DFT results

Al5AsSb4 (Cm) was studied in PET-OMAD-S (machine-learned potential), where its bulk elastic modulus equals 54 GPa.